* clean Cu(111), ordered monolayer of the sulfonic acid C10H5F17O3S (R-SO3H → RSO3* + ½ H2, R = 1H,1H,2H,2H-perfluorodecyl), molecules packed at 2.6 per nm², 1 to a cell: rev-vdW-DF2 (remark: this kind of calculation missed its lab check) adlayer thickness from the outermost atom of the uncoated surface to that of the adsorbates, disregarding hydrogen 12.9 Å
* clean (001) surface of monoclinic HfO2, ordered monolayer of the phosphonic acid C11H25O4P (R-PO(OH)2 → RPO3H* + H*, R = 11-hydroxyundecyl, H* on a surface anion), molecules packed at 2.53 per nm², 2 to a cell: rev-vdW-DF2 (remark: this kind of calculation missed its lab check; protons moved, so the layer isn't quite the equation's product; includes a rearrangement of the surface) adlayer thickness from the outermost atom of the uncoated surface to that of the adsorbates, disregarding hydrogen 8.8 Å
* clean Mo(110), ordered monolayer of the alkyne C12H5F17 (R-C≡CH → RCC* + ½ H2, R = 1H,1H,2H,2H-perfluorodecyl), molecules packed at 3.58 per nm², 1 to a cell: rev-vdW-DF2 (remark: this kind of calculation missed its lab check) adlayer thickness from the outermost atom of the uncoated surface to that of the adsorbates, disregarding hydrogen 13.9 Å
* hydroxylated α-Al2O3(0001) slab with 15.3 bridging OH per nm² of surface, ordered monolayer of the aminosilane C8H21NSi (O-H* + R-SiMe2(NMe2) → O-SiMe2R* + HNMe2, R = butyl), molecules packed at 2.56 per nm², 2 to a cell: rev-vdW-DF2 (remark: this kind of calculation missed its lab check) adlayer thickness from the outermost atom of the uncoated surface to that of the adsorbates, disregarding hydrogen 6.4 Å